First-principles data

| crystal | case | functional | remark | ΔE(upright or heaped − flat-lying) [eV] |
|---|---|---|---|---|
| a 4-atom Mn cluster on a free monolayer of MoS2, with one top S in 16 missing | unreacted with the surface | rev-vdW-DF2 | the same calculation in r2SCAN+rVV10 missed its lab check; its magnetic state differs between methods; the flat form isn't level | -0.66 |
| 3-atom Mg cluster on TiN(111) terminated by a complete O layer at the positions of the next N layer | before reaction with the surface | r2SCAN+rVV10 | this method missed its lab check; an idealized termination | 1.50 |